amorphous In-Ga-O with In:Ga = 1:5, O vacancy (charge +1; the missing O was bonded to 3 Ga; nearest metals Ga at 1.9 Å, Ga at 2.0 Å, Ga at 2.4 Å, Ga at 2.9 Å and In at 3.7 Å) / LAK on r2SCAN geometries (remark: not checked against measurements; a learned potential made the glass; this form is never the stable one in HSE06) / standard deviation of the complete electron paramagnetic resonance line shape from hyperfine coupling to indium, gallium and hydrogen nuclei 58.0 mT / root-mean-square width of the entire electron spin resonance spectrum arising from indium, gallium and hydrogen hyperfine interactions (neglecting the nucleus that broadens it most) 25.7 mT / normalized participation ratio of the spin density (~180-atom cell) 0.047
zinc blende Zn0.67Mg0.33O with Zr on 4.17% of the cation sites and compensating vacancies on 4.17% of the cation sites, stress-free, one quasi-random Zn28Mg16Zr2O48 cell / DFT-LDA (remark: not checked against measurements) / a 4.499 Å
amorphous In-Ga-Zn oxide (In:Ga:Zn = 2:3:1), O atom (bonded to 1 In, 1 Ga and 1 Zn; 2.86 Å from the defect) at an O vacancy holding one H (charge -1; as H on metal; the missing O was bonded to 2 In, 1 Ga and 1 Zn; nearest metals In at 2.1 Å, Zn at 2.1 Å, Ga at 2.3 Å, In at 2.9 Å and Ga at 3.4 Å) / LAK on r2SCAN geometries (remark: such values missed their lab check; a learned potential made the glass; it may ionize in a larger cell; metals trap two of the electrons, and in HSE06 such forms are almost never as stable as charge +1) / NQCC C_Q for ¹⁷O 3.79 MHz
Si₀.₅Ge₀.₅(100)-(2×1):H with one H per dimer atom, surface Si atom (bonded to H, Si and Ge, and to Cl of the adsorbate; 0.1 Å below the adsorbate-free surface's top heavy atom) beside reacted GaCl3 (inserted into a surface Ge-Si bond), θ = 0.82 nm⁻² / r2SCAN on r2SCAN+rVV10 geometries (remark: one random arrangement of the alloy; other products may be lower) / ground-state partial charge on Si from Bader analysis 1.18 e / net Bader charge of the core-ionized silicon atom, core-hole charge included 0.33 e
gas-phase reaction W(OH)₂F₄ + H₂O → W(OH)₃F₃ + HF / ωB97X-D3(BJ) / new W–O bond length in the first product 1.86 Å / first-product Mayer bond order for the newly created W–O bond 1.24 / Hirshfeld charge q(W) in the first product 0.91 e / r_H–F (new bond in product 2) 0.93 Å / MBO of the newly formed H–F bond in product 2 0.97
rutile titania [P4₂/mnm], point defect Co_Ti, charge 0, spin 1/2, about C1 symmetry, nucleus: O with 1 Co at 1.91 Å and 2 Ti at 1.93 to 2.00 Å, 1.91 Å from the atom with the most spin / HSE06 hybrid DFT (remark: a lower, rearranged state exists) / smallest-magnitude principal value of the ¹⁷O hyperfine tensor 3.78 MHz / ¹⁷O A-tensor eigenvalue of intermediate magnitude 14.7 MHz / largest-magnitude principal value of the ¹⁷O hyperfine tensor -15.4 MHz / core contribution to the ¹⁷O Fermi contact term 1.01 MHz
SiHCl2 adsorbed on Si-terminated TaSi2(10-12) precovered with 9.2 Cl per nm², 1.53 nm² cell / RPBE//rev-vdW-DF2 (remark: the same calculation in rev-vdW-DF2 missed its lab check on clean surfaces; the surface itself rearranges; the layer rearranges into a higher form than its reference, and a lower one may exist; an adsorbed state may be short-lived; the layer has a lower arrangement that the search missed; may include a further rebuilding of the surface; the layer is metastable) / E_form (ref. HCl(g), SiH₄(g), H₂(g)) 0.52 eV / change in adsorbate binding energy from the clean surface (positive = weakened, negative = strengthened) 2.03 eV
bare Mo(110), Si atom (bonded to 2 H, and to 4 Mo of the surface) of intact adsorbed SiH2, coverage 0.89 per nm² / r2SCAN+rVV10 (remark: at best metastable, as a reacted form is lower) / min. Si-H bond distance 1.49 Å / largest bonded Si–H distance 1.71 Å / shortest adsorbate–surface Si–Mo distance 2.47 Å / largest Si(adsorbate)–Mo(surface) bond distance 2.93 Å / vertical offset Δz from the highest non-H atom of the pre-adsorption surface 1.9 Å